crystal	symmetry	system	functional	remark	result
intermediate in the aqueous cleavage of the Sb-O bond of Sb(OH)2-OSb(OH)2 (a cluster model of the native oxide of a III-V compound of Sb) by H3PO4	-	3 further explicit waters, etchant at 1 mol/L, associative path; at this point: adduct	ωB97M-V/SMD//B3LYP-D4	-	Sb-O Wiberg bond order (bond to the leaving group) 0.20; intrinsic atomic orbital charge on the central Sb 1.65 e; intrinsic atomic orbital charge on the leaving O -0.89 e
wurtzite GaN with Gd on 8.33% of the cation sites	-	(0001) film at 0% biaxial strain, one quasi-random Ga44Gd4N48 cell	LDA	not checked against measurements	static permittivity perpendicular to c (at fixed strain) 10.41; static permittivity along c (at fixed strain) 11.83
beta-Si$_{3}$N$_{4}$	P6$_{3}$/m, hexagonal	O–vacancy complex (O$_\text{N}$–V$_\text{N}$), charge-state-specific ground-state geometry	r2SCAN	the pair may not be bound; not checked against measurements	lowest principal value of the elastic dipole (positive if it expands the crystal) (charge +2, Fermi level at the valence band top) -15.0 eV; middle principal value of the elastic dipole (positive if it expands the crystal) (charge +2, Fermi level at the valence band top) -4.6 eV; highest principal value of the elastic dipole (positive if it expands the crystal) (charge +2, Fermi level at the valence band top) 8.7 eV
cation-codoped polar orthorhombic ZrO$_{2}$ containing Ga (3.12% of cation sites) and Nb (3.12% of cation sites)	-	fully relaxed Zr$_{30}$GaNbO$_{64}$ supercell, one special quasi-random structure	r2SCAN+rVV10	-	effective coordination number of Ga 5.4; mean bond length of Ga 2.017 Å; effective coordination number of Zr 6.7; mean bond length of Zr 2.143 Å; effective coordination number of Nb 6.4; mean bond length of Nb 2.039 Å
gas-phase DI channel e⁻ + AsCl$_{2}$Br → 2e⁻ + AsCl$_{2}$⁺ + Br	-	-	PBE0-D3(BJ)//ωB97X-D3(BJ)	not checked against measurements	thermochemical threshold energy at 0 K 11.28 eV
CH$_{3}$CH$_{2}$CH$_{2}$CH on the Si-terminated (111) surface of CoSi$_{2}$	-	-	rev-vdW-DF2	this method missed its lab check	formation energy (against CH4(g) and H2(g)) 2.47 eV
amorphous InGaZnO4 with 6.9 OH per nm²	-	N atom (in C11H24N3Zr; bonded to H, 2 C and Zr; donating an H bond to O) of reacted ZrCp(NMe2)3 (turned into C11H24N3Zr (with H from the slab, on Ga and O)), coverage 0.86 per nm²	r2SCAN ΔSCF on r2SCAN+rVV10 geometries	its lab check passed, but had no case like this; one small patch, and a learned potential made the glass; the surface is metastable, as it has a lower form; other products may be lower	core-level N 1s binding energy (from the vacuum level of the adsorbate-free surface, calibrated to one measured line) 404.60 eV
regular As-As bond with added F near the interface of Al2O3 on As-terminated In0.5Ga0.5As(001)	-	at a depth of 1.2 Å in In$_{0.5}$Ga$_{0.5}$As, measured from interface 1 between its upper As-terminated (001) face and Al$_{2}$O$_{3}$	TASK	one site in one model; one charge is only metastable; the passivant doesn't stay bonded at the defect; includes a wider rearrangement of the stack; the same calculation in HSE06 missed its lab check	transition level above valence band of In0.5Ga0.5As (+1/0) -0.81 eV; transition level above valence band of In0.5Ga0.5As (0/-1) -0.22 eV
short-circuited TiN(111)/wz-Al$_{0.67}$Sc$_{0.33}$N(0001)/TiN(111) heterostructure with each electrode terminated by its Ti plane	-	monodomain ordered-alloy ferroelectric (zigzag minority-cation chains) 16 cation layers thick, B1 TiN constrained to its in-plane lattice, abrupt interfaces	r2SCAN+rVV10	the same calculation in HSE06 missed its lab check; the electrode is strained by up to 5.6%	electron barrier (interface that the polarization points away from) 0.64 eV; electron barrier (interface that the polarization points toward) 1.76 eV; hole barrier (interface that the polarization points away from) 2.70 eV; hole barrier (interface that the polarization points toward) 1.59 eV
SiH$_{3}$ on Si-terminated C54-TiSi$_{2}$(111)	-	-	optB88-vdW//rev-vdW-DF2	the same calculation in rev-vdW-DF2 missed its lab check	formation energy (against SiH4(g) and H2(g)) -0.35 eV
amorphous gallium zinc oxide with an atomic Ga:Zn ratio of 2:1	-	O atom (bonded to 3 Zn; 2.79 Å from the defect) at an O vacancy (charge 0; the missing O was bonded to 1 Ga and 2 Zn; nearest metals Zn at 1.3 Å, Ga at 1.8 Å, Zn at 2.8 Å, Ga at 3.0 Å and Zn at 3.1 Å)	LAK on r2SCAN geometries	such values missed their lab check; a learned potential made the glass; includes a lasting rearrangement of the glass	quadrupole coupling C_Q of ¹⁷O 4.22 MHz
CH$_{3}$C(C)CHC(CH$_{3}$)CHO(ads) → CH$_{3}$C(C)CHC(CH$_{3}$)CO(ads) + H(ads) on the Ru(0001) surface	-	-	r2SCAN+rVV10//rev-vdW-DF2	not checked against measurements	reaction energy (each species adsorbed separately) -0.74 eV
gallium- and fluorine-doped tetragonal ZrO$_{2}$ (space group P42/nmc) with Ga on 3.12% of the cation sites and F on 1.56% of the anion sites	-	fully relaxed Zr$_{31}$GaO$_{63}$F supercell, one special quasi-random structure	PBEsol	not checked against measurements	shortest edge of the pseudocubic cell 5.067 Å; middle edge of the pseudocubic cell 5.067 Å; longest edge of the pseudocubic cell 5.186 Å
Ru at the coincidence interface of Cu(111) with N-terminated WC-type TaN(0001)	-	one solute atom per 0.66 nm², matched at 4:3 surface cells, rotated by 30°, TaN strained by -0.6% and -0.6%	r2SCAN	not checked against measurements; an idealized interface, with no sites tried inside the TaN; the fracture surfaces are metastable	free-surface segregation energy from a substitutional site in bulk Cu (negative if bound) (solute on the TaN fracture surface) -0.24 eV
α-Al$_{2}$O$_{3}$	-	substitutional N on the O site, charge-state-specific ground-state geometry	DD-r2SCAN	not checked against measurements	relaxation volume (charge -1, Fermi level at the valence band top) 3.2 Å³; relaxation volume (charge -1, Fermi level at the conduction band bottom) -4.8 Å³; slope of the formation energy with tensile biaxial strain in the (001) plane (charge -1, Fermi level at the valence band top) -178 meV/%; slope of the formation energy with tensile strain under uniaxial stress along [100] (charge -1, Fermi level at the valence band top, minimum over orientations) -68 meV/%; slope of the formation energy with tensile strain under uniaxial stress along [100] (charge -1, Fermi level at the valence band top, maximum over orientations) -52 meV/%
gaseous BeBr	-	name: beryllium monobromide	PBE0-D3(BJ)//ωB97X-D3(BJ)	not checked against measurements	vertical ionization energy 8.72 eV; adiabatic ionization energy 8.63 eV; vertical electron affinity 1.02 eV; adiabatic electron affinity 1.14 eV; anion vertical detachment energy 1.35 eV